First-principles data

When Ca2HfThBr12 (Pmm2) is calculated with r2SCAN+rVV10 (remark: doubtful: it includes the strain energy of another functional's geometry), the formation energy referenced to the Pmma phases of CaThBr₆ and CaHfBr₆ is 16.60 meV per atom.